Calculations on tetragonal Ti₃MoRuCo in P4mm, tetragonal ((001) plane strained biaxially by +1%) with DFT-LDA yield a density of states within about 0.2 eV of the Fermi level of 0.810 states/eV per atom and a largest spin moment on one atom of 0.000 μB.
With PBE+D3(BJ), we obtain for tetragonal Rb₃HI₂ in P4/mmm, tetragonal a volume of 47.3 Å³/atom.
With HSE06@PBE, we obtain for a two-dimensional structure of HgZnCl₄ (in-plane uniaxial ε = +3%, ⊥ shortest lattice translation, other dimensions kept constant) a calculated smallest direct gap of 3.822 eV.
Calculations on rhombohedral W₂Mo₃ in R-3m, rhombohedral (at p = 10 GPa) with DFT (PBE) yield a density of states within about 0.2 eV of the Fermi level of 0.763 states/eV per atom.